Computed values

[r2SCAN meta-GGA] Cs₂RbScF₆ (No. 225): bulk modulus B = 36 GPa
[r2SCAN meta-GGA] Th₃Si₄ (No. 71): bulk modulus B = 107 GPa
[r2SCAN+U] NaV2O4 (Pmmn): bulk modulus B = 86 GPa
[r2SCAN meta-GGA] Cd₃In₂Se₆ (No. 146): bulk modulus B = 32 GPa
[r2SCAN meta-GGA] α-lithium aluminium oxide: bulk modulus B = 156 GPa
[r2SCAN meta-GGA] LiNdCu₂P₂ (No. 164): bulk modulus B = 97 GPa
[r2SCAN meta-GGA] V₄Mo₃Al (No. 123): bulk modulus B = 214 GPa
[r2SCAN meta-GGA] ZrTi₃As₂ (No. 107): bulk modulus B = 143 GPa
[r2SCAN meta-GGA] magnesium orthotellurate (No. 148): bulk modulus B = 137 GPa
[r2SCAN meta-GGA] HfZrC (No. 12): bulk modulus B = 131 GPa
[DFT (PBEsol)] Mn2RhPb (I-4m2): bulk modulus B = 128 GPa
[r2SCAN+rVV10] silicon diphosphate (No. 176): bulk modulus B = 98 GPa
[r2SCAN+rVV10] chalcopyrite GaAlAs₂: bulk modulus B = 76 GPa
[r2SCAN meta-GGA] Ca₂H₃Cl (No. 164): bulk modulus B = 48 GPa
[r2SCAN+U] Li₂CeMnO₄ (No. 119): bulk modulus B = 93 GPa
[r2SCAN+rVV10] stannite-type Cu₂HgGeTe₄: bulk modulus B = 55 GPa